Computed values

1. Sn2SiGeO8 in Imm2: MS2 (remark: doubtful: it includes the strain energy of another functional's geometry) energy relative to the composition-weighted average of SnGeO4 and SnSiO4 in their I41md forms 2.930 meV/atom